Calculated properties

We ran anisotropic Eliashberg theory in r2SCAN on CdCu2La2 (space group Cmmm) and found that its T_c (anisotropic Eliashberg, r2SCAN, any SOC correction included) is 2.6 K.
When orthorhombic indium tungstate is calculated with HSE06, the low-frequency dielectric constant is 5.6.